First-principles data

formula; symmetry; method; avg. NN distance at the Ni site (6 neighbors) [angstrom]
NiAu2F8; C2/m; r2SCAN+rVV10; 1.998